With DFT-r2SCAN, we obtain for a Zn atom (bonded to 4 O; 2.87 Å from the defect) at interstitial H (charge -1; as H on metal; nearest metals Zn at 1.7 Å, Zn at 1.8 Å, Ga at 2.2 Å, Zn at 2.9 Å and Zn at 3.1 Å) in amorphous InGaZnO_x (In/Ga/Zn molar ratio 1/1/2) (remark: not checked against measurements; a learned potential made the glass; usually not the lowest form at this charge; includes a lasting rearrangement of the glass; without the cell's charged background, about 0.2 eV higher per unit of positive charge; with the core hole its sign may differ) an initial-state Zn 1s binding-energy shift (relative to its element's mean in the defect-free film) of -0.42 eV and an initial-state Zn 1s binding-energy shift (relative to the same atom without the defect) of 0.11 eV.
Calculations on H2 adsorbed on amorphous SiO2 with 4.1 OH per nm², carrying the product of O-H* + Ru(dmpd)2 → O-Ru(dmpd)* + Hdmpd (1.45 nm² cell) with r2SCAN+rVV10 (remark: one patch of a glass that a learned potential made; the precursor's own reaction is doubtful; the slab has a lower form) yield a shortest distance from the molecule's H to the surface's Ru of 1.74 Å, an elongation of the molecule's most stretched H-H bond on adsorption of 15 % and a net Bader charge of the adsorbed molecule of -0.04 e.